formula	symmetry	system	functional	remark	net magnetization [μB per atom]
potassium chromite (KCrO2)	P63/mmc	-	r2SCAN	not the ground state	0.8
L12 Fe3Ni(111) slab	Pm-3m	6.0 Å film	PBEsol	-	2.1
Co4 Rh1(110) slab	I4/mmm	3.6 Å film	HSE06	doubtful: the cells may be in different spin or electronic states, so their differences needn't come from the stated change	1.9
Co3 Fe1 Ni6 Pt2	Immm	-	PBEsol	-	1.1